Calculated properties

Within DFT (r2SCAN), Li2MgGe in Fm-3m is found to have a density of 2.94 g/cm³, an energy above competing phases of 86 meV/atom, a cohesive energy of 2.48 eV/atom and a states at Fermi level of 0.17 per eV per atom.

Be$_2$BrF$_3$ in Ama2 was studied in DFT (r2SCAN), where its density equals 2.66 g/cm³, its energy above competing phases equals 26 meV/atom and its cohesive energy equals 4.82 eV/atom.

Within DFT (r2SCAN), CoPdAs in P4/nmm is found to have a density of 9.71 g/cm³, an energy above competing phases of -20 meV/atom, a cohesive energy of 4.18 eV/atom and a states at Fermi level of 0.19 per eV per atom.

Within DFT (r2SCAN), L12 Fe$_3$Ni is found to have a density of 8.06 g/cm³, an energy above competing phases of 85 meV/atom, a cohesive energy of 4.64 eV/atom and a states at Fermi level of 0.97 per eV per atom.

Within DFT (r2SCAN), SeY$_2$ in P$\bar{3}$m1 is found to have a density of 5.07 g/cm³, an energy above competing phases of 1 meV/atom, a cohesive energy of 4.93 eV/atom and a states at Fermi level of 0.56 per eV per atom.

Within DFT (r2SCAN), LiNi2Ge2 in P-3m1 is found to have a density of 6.76 g/cm³, an energy above competing phases of 32 meV/atom, a cohesive energy of 4.02 eV/atom and a states at Fermi level of 0.29 per eV per atom.

Within DFT (r2SCAN), CaYBe4Si4 in P4/mmm is found to have a density of 3.09 g/cm³, an energy above competing phases of 92 meV/atom, a cohesive energy of 4.29 eV/atom and a states at Fermi level of 0.34 per eV per atom.

NaVO2(OH)2 in C2 was studied in DFT (r2SCAN), where its density equals 2.50 g/cm³ and its cohesive energy equals 4.61 eV/atom.

Within DFT (r2SCAN), Li5TiB4 in R-3m is found to have a density of 1.56 g/cm³, an energy above competing phases of 15 meV/atom, a cohesive energy of 4.15 eV/atom and a states at Fermi level of 0.22 per eV per atom.

CaF$_7$HSi in Cm was studied in r²SCAN+rVV10, where its density equals 2.79 g/cm³, its energy above competing phases equals 29 meV/atom and its cohesive energy equals 4.91 eV/atom.

TaCo2Si2 in I4/mmm was studied in r²SCAN+rVV10, where its density equals 9.53 g/cm³, its energy above competing phases equals 183 meV/atom, its cohesive energy equals 6.02 eV/atom and its states at Fermi level equals 0.39 per eV per atom.

Within r²SCAN+rVV10, GaH$_6$KSr in F$\bar{4}$3m is found to have a density of 2.41 g/cm³, an energy above competing phases of 252 meV/atom and a cohesive energy of 2.36 eV/atom.

F$_2$MoO$_4$Zn$_2$ in C2 was studied in r²SCAN+rVV10, where its density equals 5.63 g/cm³, its energy above competing phases equals 53 meV/atom and its cohesive energy equals 4.68 eV/atom.

Within r²SCAN+rVV10, Hf2N2S in P-3m1 is found to have a density of 9.81 g/cm³, an energy above competing phases of 15 meV/atom and a cohesive energy of 7.25 eV/atom.

Within DFT (r2SCAN), CsCl-type HgLi in Pm$\bar{3}$m is found to have a density of 9.61 g/cm³, a cohesive energy of 1.40 eV/atom and a states at Fermi level of 0.29 per eV per atom.

Nd$_2$O$_{13}$Te$_2$W$_2$ in P$\bar{1}$ was studied in DFT (r2SCAN), where its density equals 7.00 g/cm³ and its energy above competing phases equals -15 meV/atom.

Within r²SCAN+rVV10, H$_3$ISr$_2$ in P$\bar{3}$m1 is found to have a density of 4.33 g/cm³, an energy above competing phases of -3 meV/atom and a cohesive energy of 3.10 eV/atom.

Within r²SCAN+rVV10, Cs$_4$P$_2$Zn in R$\bar{3}$m is found to have a density of 3.74 g/cm³, an energy above competing phases of -97 meV/atom and a cohesive energy of 2.23 eV/atom.

Within r²SCAN+rVV10, Ag$_2$CsPS$_4$ in I222 is found to have a density of 4.19 g/cm³ and a cohesive energy of 3.45 eV/atom.

Within DFT (r2SCAN), Cl$_4$Li$_2$Mg in Cmmm is found to have a density of 2.19 g/cm³, an energy above competing phases of -1 meV/atom and a cohesive energy of 3.55 eV/atom.

Within DFT (r2SCAN), LiRu$_2$Si$_2$ in I4/mmm is found to have a density of 5.62 g/cm³, an energy above competing phases of 171 meV/atom, a cohesive energy of 5.12 eV/atom and a states at Fermi level of 0.59 per eV per atom.

AuBaClTe in P4/nmm was studied in r²SCAN+rVV10, where its density equals 7.41 g/cm³, its energy above competing phases equals 87 meV/atom and its cohesive energy equals 4.06 eV/atom.

Within DFT (PBEsol), BCsF$_5$Rb in P3m1 is found to have a density of 3.63 g/cm³.

Within DFT (r2SCAN), AlB$_4$Ca in Cmmm is found to have a density of 3.00 g/cm³, an energy above competing phases of 83 meV/atom, a cohesive energy of 5.42 eV/atom and a states at Fermi level of 0.10 per eV per atom.

Li2Cu3Al in P-62m was studied in DFT (r2SCAN), where its density equals 5.12 g/cm³, its cohesive energy equals 3.12 eV/atom and its states at Fermi level equals 0.302 per eV per atom.

Within DFT (r2SCAN), TlBH4 in P4/nmm is found to have a density of 5.11 g/cm³, an energy above competing phases of 4 meV/atom and a cohesive energy of 3.02 eV/atom.

Within DFT (r2SCAN), O$_3$Rb$_2$Te in P$\bar{3}$ is found to have a density of 4.18 g/cm³, an energy above competing phases of -108 meV/atom and a cohesive energy of 3.66 eV/atom.

Within DFT (r2SCAN), Cl$_2$Cs$_2$H$_6$O$_6$Te in P2$_1$/c is found to have a density of 3.55 g/cm³, an energy above competing phases of -7 meV/atom and a cohesive energy of 3.52 eV/atom.

Within r²SCAN+rVV10, Cl$_2$NbO$_2$Rb in P2$_1$/m is found to have a density of 3.69 g/cm³, an energy above competing phases of 69 meV/atom and a cohesive energy of 5.07 eV/atom.

BaRh2B2 in I4/mmm was studied in DFT (r2SCAN), where its density equals 6.93 g/cm³, its energy above competing phases equals -62 meV/atom, its cohesive energy equals 5.64 eV/atom and its states at Fermi level equals 0.22 per eV per atom.

Li$_2$O$_3$Te in P2$_1$/c was studied in r²SCAN+rVV10, where its density equals 4.26 g/cm³, its energy above competing phases equals 63 meV/atom and its cohesive energy equals 4.12 eV/atom.

Within r²SCAN+rVV10, KSeTe in I$\bar{4}$2d is found to have a density of 3.89 g/cm³ and a cohesive energy of 2.82 eV/atom.